Q: What does PBEsol give for a neutral Se vacancy (site 1 of 3) in Zn6SSe5 (Pmm2) (24-atom cell)?
A: The calculated widest gap near the Fermi level is 1.253 eV and the calculated gap between filled and empty levels is 1.253 eV.

Task: estimate the r²SCAN result for Na substituting for Ca in LiCa3SbO6 (R-3c) (1 in 12).
Answer: calculated widest gap near the Fermi level 4.409 eV and calculated gap between filled and empty levels 0.000 eV